DFT results

Task: estimate the HSE06+D3 result for H<sub>2</sub>AsPZrO<sub>6</sub> (space group P3) (remark: doubtful).
Answer: energy of mixing from H2P2ZrO6 and H2As2ZrO6 in the P-3 structure 3.884 meV/atom